{"formula": "near-interface Ga dangling bond backed by three As, Al2O3 on In0.5Ga0.5As(110)", "case": "1.2 Å into the In0.5Ga0.5As from interface 1, the upper (110) face of In0.5Ga0.5As against Al2O3, total charge 0, reaction: Ga• + H2 → Ga-H + H", "xc": "r²SCAN", "remark": "one path at one site in one model; the released atom ends up bonded, not free; not checked against measurements", "energy of the initial state with respect to the neutral dangling bond plus free H2 [eV]": 0.20, "relative energy of the transition state (zero: separated neutral dangling bond and H2 gas molecule) [eV]": 0.79}